Simulation summary

## S monomer on Cu(100)
transition-state theory on RPBE with r2SCAN+rVV10's prefactor results
remark: the same calculation in r2SCAN+rVV10 missed its lab check on barriers
site-to-site jump frequency per path along the easiest direction at 25 °C: 0.047 s⁻¹
site-to-site jump frequency per path along the easiest direction at 100 °C: 31 s⁻¹
site-to-site jump frequency per path along the easiest direction at 250 °C: 51000 s⁻¹
site-to-site jump frequency per path along the easiest direction at 400 °C: 3.1e+06 s⁻¹